First-principles data

GGA-PBEsol run on Cu2ZnSnSSe3 (space group Cm), +3% biaxial strain parallel to (001) finished: volume = 22.3 Å³ per atom
rigid-ion Morse (force field) run on MgZn2O3 (space group Cc), -4.5% uniaxial strain along [001] finished: volume = 11.6 Å³ per atom
GFN1-xTB (tight binding) run on B6N5P (space group P-62m), under an applied pressure of 1.5 GPa finished: volume = 9.3 Å³ per atom
GGA-PBE run on Al4AsSb3 (space group R3m), +2% biaxial strain in the (0001) plane finished: volume = 29.5 Å³ per atom